Calculated properties

According to r²SCAN with semicore states, an O atom (bonded to 2 Ga and 1 Zn at 1.82 to 2.01 Å) (the higher in coupling of 2 such) in amorphous InGaZnO$_4$ with a low mass density of 4.75 g cm⁻³ (quenched sample no. 2, free of defects) (remark: such values missed their lab check; a learned potential made the glass) has an electric quadrupole coupling constant C_Q of the O-17 nucleus of 5.87 MHz.